[DFT-r2SCAN] In-Ga-O in the amorphous phase (In:Ga at. ratio 1:5), O atom (bonded to 3 Ga; to 1 In and 3 Ga without the defect; 3.93 Å from the defect) at an O vacancy (charge 0; the missing O was bonded to 1 In and 2 Ga; nearest metals In at 1.4 Å, Ga at 1.5 Å, Ga at 2.5 Å, In at 3.4 Å and Ga at 3.6 Å) (remark: not checked against measurements; a learned potential made the glass; with the core hole its sign may differ): O 1s binding energy shift without final-state effects, relative to the O average in the defect-free film = 0.17 eV, ΔEB(O 1s, initial state) with respect to the same site in the defect-free cell = -0.18 eV
[DFT-r2SCAN] Ga-Zn-O in the amorphous phase (Ga:Zn at. ratio 5:1), O atom (bonded to 2 Ga and 1 Zn; 2.75 Å from the defect) at an O vacancy holding two H (charge 0; as two H on metals; the missing O was bonded to 3 Ga; nearest metals Ga at 1.7 Å, Ga at 1.9 Å, Ga at 2.0 Å, Ga at 3.2 Å and Zn at 3.2 Å) (remark: not checked against measurements; a learned potential made the glass; includes a lasting rearrangement of the glass; with the core hole its sign may differ): O 1s binding energy shift without final-state effects, relative to the O average in the defect-free film = 0.05 eV, ΔEB(O 1s, initial state) with respect to the same site in the defect-free cell = -0.01 eV